Simulation summary

crystal, space group, functional, result
GeO2, "I4/m, tetragonal", DFT (r2SCAN), first-neighbor distance r(Ge–O) 1.87 Å
Rb4MnF6, "R-3c, rhombohedral", r2SCAN+U, first-neighbor distance r(Mn–F) 2.14 Å; first-neighbor distance r(Rb–F) 2.72 Å
CoCrRuO6, "P4_2nm, tetragonal", r2SCAN+U, first-neighbor distance r(Co–O) 1.87 Å; first-neighbor distance r(Cr–O) 1.89 Å; first-neighbor distance r(Ru–O) 1.89 Å
Fe3Pt4Cu2, "C2/m, monoclinic", DFT (r2SCAN), NN Fe–Fe separation 2.48 Å; first-neighbor distance r(Fe–Pt) 2.56 Å; first-neighbor distance r(Pt–Cu) 2.63 Å
ZrNi2, "Cmcm, orthorhombic", DFT (r2SCAN), NN Ni–Ni separation 2.46 Å; first-neighbor distance r(Zr–Ni) 2.57 Å
Co3NiPt4, "I4/mmm, tetragonal", DFT (r2SCAN), first-neighbor distance r(Co–Pt) 2.63 Å; first-neighbor distance r(Ni–Pt) 2.64 Å
La6CuAl, I4/mmm, DFT (r2SCAN), first-neighbor distance r(La–Al) 3.23 Å; first-neighbor distance r(La–Cu) 3.23 Å; NN La–La separation 3.48 Å
C4H8AgN3S, "P2_1/m, monoclinic", r2SCAN+rVV10, first-neighbor distance r(N–H) 1.01 Å; first-neighbor distance r(C–H) 1.09 Å; first-neighbor distance r(C–N) 1.17 Å; first-neighbor distance r(C–S) 1.72 Å; first-neighbor distance r(Ag–C) 2.06 Å; first-neighbor distance r(Ag–N) 2.35 Å
K3Bi2PuTe6, "C2/m, monoclinic", r2SCAN+rVV10, first-neighbor distance r(Bi–Te) 3.15 Å; first-neighbor distance r(Pu–Te) 3.16 Å; first-neighbor distance r(K–Te) 3.49 Å
Ti2TaBi, "P4/mmm, tetragonal", DFT (r2SCAN), first-neighbor distance r(Ti–Ta) 2.87 Å; first-neighbor distance r(Ti–Bi) 2.96 Å
Ba3NiTa2O9, "P-3m1, trigonal", r2SCAN+U, first-neighbor distance r(Ta–O) 1.93 Å; first-neighbor distance r(Ni–O) 2.11 Å; first-neighbor distance r(Ba–O) 2.87 Å
BaGa2Bi2, "I4/mmm, tetragonal", r2SCAN+rVV10, NN Ga–Ga separation 2.55 Å; first-neighbor distance r(Ga–Bi) 2.97 Å; first-neighbor distance r(Ba–Ga) 3.66 Å
NaTl2Cr3F12, "C2/m, monoclinic", r2SCAN+U, first-neighbor distance r(Cr–F) 1.87 Å; first-neighbor distance r(Na–F) 2.40 Å; first-neighbor distance r(Tl–F) 2.52 Å
MgFe4(PO4)4, P-1, r2SCAN+U, first-neighbor distance r(P–O) 1.52 Å; first-neighbor distance r(Fe–O) 1.87 Å; first-neighbor distance r(Mg–O) 2.06 Å
Tl2MnBr5, "P4/mmm, tetragonal", r2SCAN+U+rVV10, first-neighbor distance r(Mn–Br) 2.53 Å; first-neighbor distance r(Tl–Br) 3.57 Å
C15H14Cl2, "P-1, triclinic", r2SCAN+rVV10, first-neighbor distance r(C–H) 1.08 Å; NN C–C separation 1.21 Å; first-neighbor distance r(C–Cl) 1.81 Å